First-principles data

Formula; Symmetry; Functional; Result
Sc2Pd5Si3; No. 36; DFT (r2SCAN); "mean Bader charge (Sc) 1.64 e; mean Bader charge (Pd) -0.83 e; mean Bader charge (Si) 0.28 e"
Ca5P3H; No. 193; DFT (r2SCAN); "mean Bader charge (Ca) 1.40 e; mean Bader charge (P) -2.07 e; mean Bader charge (H) -0.80 e"
Sm2Si2O7; No. 14; DFT (r2SCAN); "mean Bader charge (Sm) 2.29 e; mean Bader charge (Si) 3.31 e; mean Bader charge (O) -1.60 e"
Ti3AuH3; No. 223; DFT (r2SCAN); "mean Bader charge (Ti) 1.39 e; mean Bader charge (Au) -1.99 e; mean Bader charge (H) -0.72 e"
Pd3P2Se6S2; No. 164; r2SCAN+rVV10; "mean Bader charge (Pd) 0.22 e; mean Bader charge (P) 1.13 e; mean Bader charge (Se) -0.18 e; mean Bader charge (S) -0.92 e"
Y6GaSe2S3; No. 12; DFT (r2SCAN); "mean Bader charge (Y) 1.72 e; mean Bader charge (Ga) -2.20 e; mean Bader charge (Se) -1.56 e; mean Bader charge (S) -1.66 e"
Hf3Rh2Ir; No. 164; DFT (r2SCAN); "mean Bader charge (Hf) 1.67 e; mean Bader charge (Rh) -1.44 e; mean Bader charge (Ir) -2.14 e"
TlCr2PaO8; No. 12; DFT (r2SCAN); "mean Bader charge (Tl) 0.87 e; mean Bader charge (Cr) 2.12 e; mean Bader charge (Pa) 3.05 e; mean Bader charge (O) -1.02 e"
Ag4Al3; No. 2; DFT (r2SCAN); "mean Bader charge (Ag) -0.63 e; mean Bader charge (Al) 0.84 e"
Cu8Fe2O5(PO4)4; C2/m; r2SCAN+U; "mean Bader charge (Cu) 1.28 e; mean Bader charge (Fe) 1.99 e; mean Bader charge (P) 3.88 e; mean Bader charge (O) -1.42 e"
Mo2Pd9Cu; No. 123; DFT (r2SCAN); "mean Bader charge (Mo) 1.05 e; mean Bader charge (Pd) -0.26 e; mean Bader charge (Cu) 0.24 e"
C20H15Br2NO; No. 2; r2SCAN+rVV10; "mean Bader charge (C) 0.06 e; mean Bader charge (H) 0.10 e; mean Bader charge (O) -1.22 e; mean Bader charge (N) -1.36 e; mean Bader charge (Br) -0.05 e"
Sm3Ni6Ga2; Im-3m; DFT (r2SCAN); "mean Bader charge (Sm) 1.22 e; mean Bader charge (Ni) -0.50 e; mean Bader charge (Ga) -0.30 e"
Nb4Sn2CN; P-3m1; DFT (r2SCAN); "mean Bader charge (Nb) 1.25 e; mean Bader charge (Sn) -0.67 e; mean Bader charge (C) -1.89 e; mean Bader charge (N) -1.76 e"
Ag2Au3Ge; P21/m; DFT (r2SCAN); "mean Bader charge (Ag) 0.23 e; mean Bader charge (Au) -0.31 e; mean Bader charge (Ge) 0.47 e"
Cs2Pd2USe4; No. 12; r2SCAN+rVV10; "mean Bader charge (Cs) 0.76 e; mean Bader charge (Pd) 0.00 e; mean Bader charge (U) 1.93 e; mean Bader charge (Se) -0.86 e"